amorphous InGaZnO4 of low density (4.75 g/cm³), O atom (bonded to 2 In, 1 Ga and 1 Zn at 1.92 to 2.36 Å), defect-free, quenched sample 3 / r2SCAN (remark: such values missed their lab check; a learned potential made the glass) / ¹⁷O NMR quadrupolar coupling parameter C_Q 3.44 MHz / quadrupolar asymmetry parameter ηQ 0.58